Calculated properties

With r2SCAN, we obtain for the Rh(111)/Si-terminated 3C-SiC(111) coincidence interface containing Mo (site of lowest segregation energy, one solute atom per 0.75 nm², near-coincidence match of 4:3 surface cells, in-plane rotation 30°, misfit accommodated by straining SiC 0.7% and 0.7%) (remark: an idealized interface, with no sites tried inside the SiC) a distance from the Mo solute to the nearest Rh atom of 2.63 angstrom, a Bader partial charge of the Mo impurity atom of 1.08 e, a Hirshfeld magnetic moment on the Mo solute atom of 0.00 μB and an atomic volume of the Mo solute (Voronoi) of 13.5 Å^3.